First-principles data

DFT-PBE run on In2SeS, sheet (remark: doubtful) finished: ionization energy = 6.09 eV
PBE+D3(BJ) run on monoclinic W3TaSe5Te3 (Pm, no. 6), +1.5% uniaxial strain along [100] (remark: doubtful: the cell may not be fully relaxed) finished: density of states within about 0.4 eV of the Fermi energy = 0.300 states/eV per atom, strain-induced change in total energy = 2.544 meV atom⁻¹, longitudinal stress in uniaxial tension (+) or compression (−) = 2.131 GPa
PBE+U run on triclinic Fe3Li4O6 (P1, no. 1) finished: lattice parameter along the a axis = 6.676 angstrom, length of lattice vector b = 6.711 angstrom, unit cell dimension c = 7.609 angstrom
vdW-DF-C09 run on Nb3Al3C5 (P63/mmc), at 5 GPa finished: density of states within about 0.4 eV of the Fermi energy = 0.290 states/eV per atom